With r²SCAN, we obtain for KCr4VSe8 (potassium chromium vanadium selenide) (P-1, triclinic) a net magnetization of 0.53 T.